With TASK, we obtain for an O vacancy with added 2 H near the interface of amorphous HfO2 on amorphous SiO2 (2.0 Å into the amorphous HfO2 from interface 1) (remark: one site in one model; a metastable level in HSE06; the same calculation in HSE06 missed its lab check) a (+2/+1) charge transition level above the VBM of amorphous HfO2 of 4.41 eV and a (+1/0) charge transition level above the VBM of amorphous HfO2 of 2.01 eV.
With HSE06, we obtain for a near-interface Si vacancy in HfO2/Si(001) (4.6 Å into the Si from interface 2, the lower (001) face of Si against HfO2, at a site bonded to 4 Si) (remark: one site in one model; one charge is only metastable; this method missed its lab check) a (+2/0) charge transition level above the VBM of amorphous HfO2 of 2.68 eV, an EC − Et (+2/0, a-HfO2) of 2.88 eV, a (+1/0) charge transition level above the Si VBM of -0.14 eV, a thermodynamic transition level (+1/0), energy below the conduction band minimum of Si of 1.27 eV, a (+1/0) charge transition level above the VBM of amorphous HfO2 of 2.68 eV and an EC − Et (+1/0, a-HfO2) of 2.88 eV.